Relaxed structures from a DFT study of cyclo[CH2CH2CH2CH2CH] adsorbed on Si-terminated Mo5Si3(110)

They can include metastable forms and reference structures, such as a clean host or a free molecule. Learned potentials proposed many of the starting structures, and made any amorphous part.

A slab (C5H9Mo30Si24), relaxed in rev-vdW-DF2 with the first 21 atoms held:
68
Lattice="10.0396 0 0 -0.743 10.012 0 0 0 25" pbc="T T F"
Si 9.141 0.834 6
Si 7.344 2.503 6
Si 5.547 4.172 6
Si 3.75 5.84 6
Si 1.953 7.509 6
Si 0.156 9.178 6
Mo 6.842 0.161 7.01
Mo 1.4 1.508 7.01
Mo 3.248 3.498 7.01
Mo 7.846 4.845 7.01
Mo -0.346 6.835 7.01
Mo 4.251 8.183 7.01
Si 4.121 0.834 7.129
Si 0.527 4.172 7.129
Si 6.973 7.509 7.129
Mo 8.93 2.409 8.058
Mo 5.758 2.597 8.058
Mo 5.335 5.746 8.058
Mo 2.164 5.935 8.058
Mo 1.741 9.083 8.058
Mo 8.61 9.272 8.058
Mo 5.002 0.02 9.44
Si 0.767 0.808 9.384
Si 7.482 0.815 9.382
Mo 3.241 1.652 9.425
Mo 1.402 3.343 9.425
Si 3.873 4.168 9.378
Si 7.22 4.177 9.377
Mo -0.347 5 9.425
Mo 7.853 6.692 9.426
Si 0.285 7.537 9.382
Si 3.61 7.526 9.381
Mo 6.091 8.323 9.44
Mo 8.935 2.443 10.7
Mo 5.741 2.58 10.725
Mo 5.351 5.762 10.726
Mo 2.155 5.902 10.708
Mo 1.757 9.117 10.795
Mo 8.594 9.239 10.802
Mo 6.825 0.156 11.736
Mo 1.413 1.554 11.714
Mo 3.241 3.486 11.738
Mo 7.852 4.856 11.736
Mo -0.358 6.773 11.704
Mo 4.276 8.188 11.731
Si 0.529 4.166 11.847
Si 4.112 0.842 11.853
Si 6.981 7.5 11.852
Si 9.153 0.924 12.713
Si 7.338 2.508 12.745
Si 1.95 7.439 12.712
Si 5.546 4.172 12.754
Si 3.754 5.837 12.75
Si 0.151 9.165 12.871
H -0.387 6.991 14.78
C 0.112 9.172 14.803
H 2.305 9.412 14.784
H -0.687 9.891 15.054
C 1.442 9.68 15.422
H 2.197 0.763 15.527
C -0.194 7.809 15.496
H 1.796 6.985 15.804
H 8.934 7.911 16.107
C 1.026 7.524 16.386
C 1.552 8.917 16.748
H 2.577 8.906 17.147
H 0.78 6.903 17.259
H 0.899 9.381 17.507

A slab (C5H9Mo30Si24), relaxed in rev-vdW-DF2 with the first 21 atoms held:
68
Lattice="10.0396 0 0 -0.743 10.012 0 0 0 25" pbc="T T F"
Si 9.141 0.834 6
Si 7.344 2.503 6
Si 5.547 4.172 6
Si 3.75 5.84 6
Si 1.953 7.509 6
Si 0.156 9.178 6
Mo 6.842 0.161 7.01
Mo 1.4 1.508 7.01
Mo 3.248 3.498 7.01
Mo 7.846 4.845 7.01
Mo -0.346 6.835 7.01
Mo 4.251 8.183 7.01
Si 4.121 0.834 7.129
Si 0.527 4.172 7.129
Si 6.973 7.509 7.129
Mo 8.93 2.409 8.058
Mo 5.758 2.597 8.058
Mo 5.335 5.746 8.058
Mo 2.164 5.935 8.058
Mo 1.741 9.083 8.058
Mo 8.61 9.272 8.058
Mo 5.003 0.021 9.439
Si 0.769 0.806 9.381
Si 7.484 0.817 9.381
Mo 3.242 1.652 9.426
Mo 1.401 3.343 9.425
Si 3.874 4.167 9.377
Si 7.22 4.177 9.378
Mo -0.348 5 9.425
Mo 7.853 6.692 9.425
Si 0.288 7.535 9.385
Si 3.612 7.529 9.382
Mo 6.092 8.323 9.44
Mo 8.937 2.443 10.706
Mo 5.744 2.582 10.726
Mo 5.353 5.763 10.724
Mo 2.158 5.902 10.701
Mo 1.756 9.117 10.804
Mo 8.594 9.239 10.795
Mo 6.819 0.155 11.731
Mo 1.414 1.571 11.703
Mo 3.242 3.488 11.735
Mo 7.853 4.858 11.738
Mo -0.358 6.789 11.716
Mo 4.269 8.187 11.736
Si 0.524 4.178 11.846
Si 4.114 0.843 11.85
Si 6.981 7.502 11.854
Si 9.146 0.907 12.707
Si 3.756 5.835 12.745
Si 1.941 7.42 12.715
Si 7.34 2.506 12.751
Si 5.548 4.172 12.754
Si 0.158 9.183 12.873
H 1.678 1.333 14.665
H 8.058 9.13 14.821
C 0.226 9.227 14.804
H 0.968 8.455 15.069
C 1.401 0.579 15.423
C 8.911 8.86 15.472
H 9.528 1.589 15.648
H 8.829 7.781 15.667
H 2.292 0.426 16.052
C 0.207 1.032 16.276
C 8.862 9.731 16.736
H 0.502 1.695 17.103
H 7.84 9.858 17.123
H -0.569 9.274 17.535

A slab (C5H9Mo30Si24), relaxed in rev-vdW-DF2 with the first 21 atoms held:
68
Lattice="10.0396 0 0 -0.743 10.012 0 0 0 25" pbc="T T F"
Si 9.141 0.834 6
Si 7.344 2.503 6
Si 5.547 4.172 6
Si 3.75 5.84 6
Si 1.953 7.509 6
Si 0.156 9.178 6
Mo 6.842 0.161 7.01
Mo 1.4 1.508 7.01
Mo 3.248 3.498 7.01
Mo 7.846 4.845 7.01
Mo -0.346 6.835 7.01
Mo 4.251 8.183 7.01
Si 4.121 0.834 7.129
Si 0.527 4.172 7.129
Si 6.973 7.509 7.129
Mo 8.93 2.409 8.058
Mo 5.758 2.597 8.058
Mo 5.335 5.746 8.058
Mo 2.164 5.935 8.058
Mo 1.741 9.083 8.058
Mo 8.61 9.272 8.058
Mo 4.996 0.006 9.425
Si 0.774 0.839 9.377
Si 7.468 0.829 9.377
Mo 3.247 1.663 9.425
Mo 1.406 3.354 9.425
Si 3.879 4.199 9.381
Si 7.204 4.189 9.38
Mo -0.354 4.986 9.439
Mo 7.852 6.695 9.44
Si 0.294 7.49 9.382
Si 3.617 7.482 9.385
Mo 6.091 8.326 9.425
Mo 8.943 2.424 10.727
Mo 5.751 2.562 10.705
Mo 1.748 9.116 10.702
Mo 8.592 9.255 10.724
Mo 5.351 5.778 10.795
Mo 2.15 5.9 10.805
Mo 6.834 0.148 11.738
Mo 1.406 1.518 11.735
Mo 3.233 3.436 11.703
Mo 7.868 4.851 11.73
Mo -0.366 6.831 11.735
Mo 4.263 8.23 11.715
Si 4.123 0.829 11.846
Si 0.534 4.163 11.849
Si 6.963 7.516 11.854
Si 5.538 4.095 12.707
Si 1.961 7.595 12.716
Si 0.149 9.184 12.745
Si 9.139 0.834 12.754
Si 7.345 2.501 12.751
Si 3.752 5.846 12.876
H 2.993 3.677 14.693
C 3.642 5.774 14.806
H 5.884 5.682 14.886
H 3.119 6.702 15.089
C 2.834 4.565 15.334
H 1.751 4.763 15.341
C 5.011 5.735 15.559
H 5.344 3.62 15.959
H 5.13 6.661 16.143
C 4.934 4.502 16.482
C 3.434 4.295 16.719
H 3.189 3.293 17.101
H 5.512 4.633 17.408
H 3.057 5.034 17.447

A slab (C5H9Mo30Si24), relaxed in rev-vdW-DF2 with the first 21 atoms held:
68
Lattice="10.0396 0 0 -0.743 10.012 0 0 0 25" pbc="T T F"
Si 9.141 0.834 6
Si 7.344 2.503 6
Si 5.547 4.172 6
Si 3.75 5.84 6
Si 1.953 7.509 6
Si 0.156 9.178 6
Mo 6.842 0.161 7.01
Mo 1.4 1.508 7.01
Mo 3.248 3.498 7.01
Mo 7.846 4.845 7.01
Mo -0.346 6.835 7.01
Mo 4.251 8.183 7.01
Si 4.121 0.834 7.129
Si 0.527 4.172 7.129
Si 6.973 7.509 7.129
Mo 8.93 2.409 8.058
Mo 5.758 2.597 8.058
Mo 5.335 5.746 8.058
Mo 2.164 5.935 8.058
Mo 1.741 9.083 8.058
Mo 8.61 9.272 8.058
Mo 5.001 0.017 9.426
Si 0.759 0.852 9.381
Si 7.473 0.862 9.381
Mo 3.24 1.648 9.44
Mo 1.407 3.358 9.44
Si 7.212 4.145 9.384
Si 3.888 4.152 9.382
Mo -0.353 4.989 9.425
Mo 7.848 6.681 9.425
Si 0.279 7.504 9.377
Si 3.626 7.514 9.377
Mo 6.098 8.337 9.426
Mo 5.342 5.779 10.702
Mo 2.147 5.918 10.725
Mo 1.756 9.099 10.726
Mo 8.601 9.238 10.706
Mo 8.945 2.441 10.795
Mo 5.744 2.563 10.804
Mo 6.829 0.1 11.703
Mo 1.423 1.513 11.73
Mo 3.23 3.494 11.735
Mo 7.857 4.892 11.714
Mo -0.354 6.823 11.738
Mo 4.258 8.193 11.735
Si 6.975 7.504 11.847
Si 4.13 0.825 11.851
Si 0.518 4.179 11.853
Si 9.136 0.76 12.708
Si 5.556 4.258 12.716
Si 3.744 5.846 12.745
Si 1.951 7.509 12.754
Si 0.158 9.174 12.751
Si 7.346 2.502 12.875
H 6.931 0.309 14.849
C 7.297 2.474 14.807
H 9.536 2.591 14.787
H 6.677 3.345 15.079
C 6.661 1.211 15.43
H 5.562 1.266 15.447
C 8.691 2.636 15.495
H 8.748 3.625 15.977
H 9.282 0.626 16.09
C 8.769 1.496 16.533
C 7.308 1.129 16.818
H 7.193 0.14 17.286
H 9.332 1.786 17.433
H 6.851 1.874 17.492

A slab (C5H9Mo30Si24), relaxed in rev-vdW-DF2 with the first 21 atoms held:
68
Lattice="10.0396 0 0 -0.743 10.012 0 0 0 25" pbc="T T F"
Si 9.141 0.834 6
Si 7.344 2.503 6
Si 5.547 4.172 6
Si 3.75 5.84 6
Si 1.953 7.509 6
Si 0.156 9.178 6
Mo 6.842 0.161 7.01
Mo 1.4 1.508 7.01
Mo 3.248 3.498 7.01
Mo 7.846 4.845 7.01
Mo -0.346 6.835 7.01
Mo 4.251 8.183 7.01
Si 4.121 0.834 7.129
Si 0.527 4.172 7.129
Si 6.973 7.509 7.129
Mo 8.93 2.409 8.058
Mo 5.758 2.597 8.058
Mo 5.335 5.746 8.058
Mo 2.164 5.935 8.058
Mo 1.741 9.083 8.058
Mo 8.61 9.272 8.058
Mo 5.002 0.021 9.439
Si 0.767 0.808 9.383
Si 7.484 0.815 9.38
Mo 3.242 1.652 9.425
Mo 1.402 3.342 9.425
Si 3.874 4.166 9.377
Si 7.22 4.176 9.376
Mo -0.347 4.999 9.426
Mo 7.853 6.691 9.426
Si 0.285 7.535 9.386
Si 3.61 7.528 9.38
Mo 6.092 8.323 9.438
Mo 8.938 2.44 10.704
Mo 5.743 2.581 10.724
Mo 5.35 5.761 10.726
Mo 2.157 5.899 10.702
Mo 1.756 9.122 10.799
Mo 8.599 9.239 10.803
Mo 6.822 0.157 11.73
Mo 1.412 1.556 11.712
Mo 3.242 3.486 11.738
Mo 7.851 4.854 11.731
Mo -0.359 6.781 11.718
Mo 4.278 8.188 11.728
Si 0.53 4.167 11.846
Si 6.981 7.5 11.846
Si 4.114 0.844 11.853
Si 9.147 0.914 12.715
Si 7.34 2.507 12.746
Si 1.952 7.434 12.691
Si 5.548 4.17 12.754
Si 3.755 5.836 12.751
Si 0.16 9.164 12.891
H 9.247 6.529 14.498
H 7.965 8.586 14.733
C 0.065 9.223 14.843
H 0.764 0.286 15.072
H 2.188 8.591 15.072
H 1.377 6.359 15.37
C 8.86 8.475 15.368
C 9.328 7.021 15.489
C 1.226 8.551 15.61
C 0.769 7.099 15.916
H 8.707 6.429 16.178
H 8.601 8.879 16.363
H 1.383 9.108 16.549
H 0.889 6.877 16.986
